Computed values

Task: estimate the r2SCAN result for interstitial Cu in CuMo6S8 (P1).
Answer: interstitial copper binding energy 0.17 eV, ΔV_rel(Cu_i) 5.3 Å³ and change in the cell's net magnetic moment due to a single copper interstitial 0.00 Bohr magnetons